First-principles data

gas-phase dissociation YHEt2 → YHEt + C2H5 by CCSD(T)//ωB97X-D3(BJ) (remark: not checked against measurements) => D_0 2.89 eV
surface reaction CH₃C(O)NCH* + O* ⟶ CH₃C(O)NC* + OH* on the Cu(111) slab by RPBE//rev-vdW-DF2 => activation energy relative to the separately adsorbed reactants 0.48 eV
electron-impact ion-pair formation from gas-phase SF₂Cl giving SFCl⁺ and F⁻ by r²SCAN-D4//ωB97X-D3(BJ) (remark: not checked against measurements) => thermodynamic threshold energy at 0 K 8.67 eV
gallium arsenide in F4̄3m, #216, Frank partial of vacancy type, Burgers vector 1/3⟨111⟩, line along ⟨110⟩, fault plane (111), core structure: 5/7 ring, with every atom fourfold, dipole array with cores 17 Å apart by dielectric-dependent r²SCAN hybrid on r²SCAN geometries (remark: the same calculation in HSE06 missed its lab check; the cell has little or no gap, so it may not be converged; an electronic state is unsure; bands overlap or are partly filled) => HOMO position above bulk Ev, both cores considered, bulk bandgap 1.37 eV 0.57 eV, E_LUMO − E_VBM(bulk), lowest over both cores (bulk Eg = 1.37 eV) 0.77 eV
IGZO in P2/m, #10, Al–N defect pair (Al_{Ga}–N_{O}), cation-ordered supercell, global-minimum configuration found per charge state by DFT (r2SCAN) (remark: the pair may not be bound; not checked against measurements) => min eig(Pij), elastic dipole tensor, q = -1, EF − E_VBM = 0 (positive for expansion) -3.4 eV, intermediate principal value of the elastic dipole tensor (positive = expansive) for charge state -1, Fermi level at the VBM -2.6 eV, largest eigenvalue of the defect force-dipole tensor at charge -1, with the Fermi level at the valence band edge (positive when the defect expands the lattice) -0.7 eV
bare Ru(0001), tetrakis(dimethylamido)hafnium adsorbed on a full inhibitor layer of iodoethane (bound by EtI → C2H4* + I* + ½ H2; 2.5 per nm²), 1.57 nm² cell by r²SCAN+rVV10 => closest approach of the molecule's Hf to any inhibitor C atom 3.83 angstrom, vertical distance of the precursor's Hf above the undisturbed layer's highest heavy atom 3.7 angstrom, adsorbate net charge from Bader analysis 0.00 e
(101̄0)-plane 180° domain wall of wz-GaN, zigzag IDB*, -2% biaxial strain in the c-plane by DFT (r2SCAN) (remark: not checked against measurements) => σDW 360.4 mJ/m², barrier to domain-wall propagation by one step, whole wall moving together 649.9 mJ/m², polarization change from one side of the DW to the other 283.6 μC/cm2
the reaction SiHF3* → SiHF2* + F* on Si-terminated Mo3Si(110) by rev-vdW-DF2 (remark: not checked against measurements) => ΔE of reaction with adsorbates at infinite separation 0.01 eV
gas-phase reaction GeBr4 → GeBr3 + Br by CCSD(T)//PBE0-D3(BJ) => BDE at 298 K 302.7 kJ/mol
pseudomorphic rhodium on a single layer of WS₂, 2 monolayers by r²SCAN+rVV10 => WF 4.50 eV, min. distance, first deposited layer to substrate sulfur atoms 2.34 angstrom, net atomic charge from Bader analysis, per first-layer atom 0.10 e, magnitude of the Hirshfeld spin moment per top-layer atom 1.65 μB, top-layer εd relative to EF -1.65 eV
Li–Pb pair (neutral atoms, isolated), zero of energy at infinitely separated atoms, lowest electronic state obtained by scalar-relativistic LDA (remark: not checked against measurements; lacks spin-orbit coupling, which matters here) => interaction energy at a separation of 0.7 Å 154.7 eV, interaction energy at a separation of 0.8 Å 97.62 eV, interaction energy at a separation of 0.9 Å 62.36 eV, interaction energy at a separation of 1 Å 40.46 eV, interaction energy at a separation of 1.1 Å 26.68 eV, interaction energy at a separation of 1.2 Å 17.83 eV
amorphous Si3N4 with 4.3 NH2 and 4.3 NH per nm², C atom (bonded to 3 H and Ga; one of 3 alike) of intact adsorbed GaMe3, coverage 0.86 per nm² by r²SCAN on r²SCAN+rVV10 geometries (remark: one small patch, and a learned potential made the glass; the surface is metastable, as it has a lower form) => atoms-in-molecules (AIM) charge on C in the ground state -0.39 e, final-state Bader charge of C, including the core-hole charge -1.21 e, change in adsorbate Bader electron population from the ground state to the core-hole state (overestimates electron transfer) 0.11, max–min spread in initial-state C 1s chemical shifts among like atoms 0.21 eV
(336̄4) twin boundary in TaN with the WC structure by DFT-PBEsol (remark: not checked against measurements; a lower structure may exist) => GB energy 3.699 J/m2
an isolated pair of neutral Kr and I atoms, lowest electronic state found, classical scattering by the repulsive part of the potential, by centre-of-mass energy by scalar-relativistic LDA (remark: not checked against measurements) => momentum-transfer cross section at 100 eV 5.59 Å², momentum-transfer cross section at 300 eV 3.40 Å², momentum-transfer cross section at 1000 eV 1.84 Å², momentum-transfer cross section at 3000 eV 0.960 Å²
As–Nb pair (neutral atoms, isolated), zero of energy at infinitely separated atoms, lowest electronic state obtained by scalar-relativistic CCSD(T) (remark: not checked against measurements) => interaction energy at a separation of 0.4 Å 3995.3 eV, interaction energy at a separation of 0.45 Å 2876.6 eV, interaction energy at a separation of 0.5 Å 2127.9 eV, interaction energy at a separation of 0.6 Å 1123.1 eV, interaction energy at a separation of 0.7 Å 635.9 eV, interaction energy at a separation of 0.8 Å 386.5 eV
amorphous In-Ga-Zn-O (In:Ga:Zn = 2:1:2), O atom (bonded to 2 In and 2 Zn at 1.97 to 2.15 Å), sample 3, generated by quenching, no defect introduced by DFT (r2SCAN) (remark: such values missed their lab check; a learned potential made the glass) => C_Q(¹⁷O) -1.63 MHz, ηQ 0.68
hafnium oxide in Pca2₁, #29, B atom occupying a Hf lattice site (B_{Hf}), each chemical potential set to the energy per atom of the pure element by hybrid DFT (HSE06) (remark: a hybrid suits this metal reservoir poorly; not checked against measurements) => formation energy with the Fermi level at midgap 5.40 eV, most stable charge state with the Fermi level at midgap -1 e, ΔEf(q = +3) with the Fermi energy at the VBM 4.40 eV, ΔEf(q = +2) with the Fermi energy at the VBM 5.11 eV, ΔEf(q = +1) with the Fermi energy at the VBM 5.87 eV, ΔEf(q = -1) with the Fermi energy at the VBM 8.44 eV
tetragonal (P42/nmc) ZrO₂ co-doped with Al on 12.5% and Si on 6.25% of the cation sites, with compensating vacancies on 3.12% of the O sites, cell and ions relaxed to zero stress, single Zr₂₆Al₄Si₂O₆₂ SQS cell by r²SCAN+rVV10 => effective coordination of O atoms 2.8, average bond distance of O to its bonded neighbors 2.029 angstrom
gaseous MoClBr3⁺, doublet, cation of: tribromochloromolybdenum by ωB97X-D3(BJ) => Mo Hirshfeld charge 0.65 e, Cl Hirshfeld charge 0.04 e, partial charge per Br atom (Hirshfeld) 0.11 e, Hirshfeld spin density on Mo 0.74, Hirshfeld spin density on Cl 0.06, Hirshfeld atomic spin population of each Br 0.06
planar-constrained hexagonal h-GaN doped with Ge on 6.25% of cation sites and charge-balanced by 2.08% cation vacancies, cell and ions relaxed to zero stress, single Ga₄₄Ge₃N₄₈ SQS cell by HSE06 on r²SCAN+rVV10 geometries (remark: not checked against measurements) => highest occupied level relative to that of the wurtzite phase, aligned at the anions -0.48 eV, conduction band minimum relative to that of the wurtzite phase, anion-aligned -0.05 eV
BCl₃ adsorbed on the Co (0001) facet by rev-vdW-DF2 => shortest Cl-Co distance (adsorbate Cl, surface Co) 2.37 angstrom, shortest B-Co distance (adsorbate B, surface Co) 2.21 angstrom, Cl–B bond distance in the adsorbate 1.90 angstrom
(101)-oriented α-cristobalite SiO₂ with 4.9 single surface silanol groups per square nanometer, etch step (*O)3SiCl + HF(g) → (*O)2SiClF + *OH (HF breaking the Si-O back bond), supercell cross-section 1.63 nm² by r²SCAN+rVV10 => μ⊥(products adsorbed) − μ⊥(initial surface) per cell, positive toward the vacuum 0.12 e Å
otherwise bare Si(001)-(2×1), reaction SbH* → Sb* + H* (decomposition of an adsorbed fragment; the group's H moves to a surface Si atom that is two bonds from its site) bridging the two atoms of one dimer (Si and Si), periodic surface cell, 2.36 nm² by r²SCAN+rVV10 => change in activation barrier due to zero-point energy -0.05 eV, ZPE contribution to the reaction energy ΔE 0.04 eV
cristobalite-like GeSe2 in I-42d, Zr on Ge's site, with the pure elements as reservoirs by rev-vdW-DF2 with HSE06 band edges (remark: not checked against measurements) => formation energy with the Fermi level at midgap -1.99 eV, most stable charge state with the Fermi level at midgap 0.00 e
one Nb atom on unsupported monolayer h-BN with a hole formed by removing one N and its three neighbours, its 6 rim atoms each bonded to one H, as adsorbed by r²SCAN+rVV10 => atoms-in-molecules (AIM) charge on Nb 0.20 e, Hirshfeld spin moment of Nb 4.25 μB, M_tot 5 μB, d_min(Nb–N) 2.36 angstrom, d_min(Nb–B) 2.61 angstrom
Be–Kr pair (neutral atoms, isolated), lowest-lying state found, taken as positive with the positive pole at Kr by scalar-relativistic r²SCAN => dipole moment at a separation of 0.8 Å 4.17 D, dipole moment at a separation of 0.9 Å 5.23 D, dipole moment at a separation of 1 Å 5.75 D, dipole moment at a separation of 1.1 Å 6.02 D, dipole moment at a separation of 1.2 Å 6.20 D, dipole moment at a separation of 1.3 Å 6.32 D
reaction Co(Me-amd)* → Co(CH3NC(CH3)NCH2)* + H* on Co/Si-terminated CoSi(100), Me-amd: N,N'-dimethylacetamidinate by optB88-vdW//rev-vdW-DF2 (remark: the same calculation in rev-vdW-DF2 missed its lab check; the barrier may be too low, as DFT didn't follow the whole path; the top lies below the separated reactants or products) => activation energy from the adsorbed reactant 0.26 eV
Cu₂Cd Laves phase in P6₃/mmc, #194 by r²SCAN+SOC + Boltzmann transport (remark: the same calculation in r2SCAN missed its lab check) => phonon-limited electrical resistivity along a at 673 K 15.1 uOhm cm, c-axis phonon-limited resistivity at 673 K 19.6 uOhm cm, phonon-limited electrical resistivity at 673 K, averaged over directions 16.4 uOhm cm
alpha-Al2O3 in R-3c, As on Al's site, charge -3, spin 1/2, about C1 symmetry, nucleus: As with 2 O at 1.99 to 2.01 Å, part of the defect and with the most spin by DD-PBE0 on HSE06 geometries (remark: this charge is never the stable one) => atomic spin population (Voronoi partitioning) 0.536 electrons
rocksalt-structured Al₀.₆₇Sc₀.₃₃N with substitutional B at a cation fraction of 12.5%, cell and ions relaxed to zero stress, single Al₂₆Sc₁₆B₆N₄₈ SQS cell by DFT (LDA) (remark: the same calculation in r2SCAN+rVV10 missed its lab check) => ΔE relative to wurtzite 55.5 meV per formula unit
titanium digermanide in Fddd, #70, slip by 1/2[1-10] on (001), cut between planes with d = 2.19 Å, axes chosen so that c > a > b by LDA on r²SCAN geometries (remark: not checked against measurements) => unstable stacking-fault energy, relaxed only along the normal 1266 mJ/m²
pristine W(110), N atom (in C8H24N4Ta; bonded to 2 C and Ta, and to W of the surface; one of 3 alike) of reacted Ta(NMe2)5 (split into C8H24N4Ta (on W) and C2H6N (on W)), 0.88 nm⁻² coverage by PBEsol ΔSCF on r²SCAN+rVV10 geometries (remark: not checked against measurements; other products may be lower) => N 1s CLS vs. the average over distinct N sites bonded to 2 C and Ta in gaseous pentakis(dimethylamido)tantalum(V), aligned to the vacuum level by adding the adsorbate-free slab's work function 0.66 eV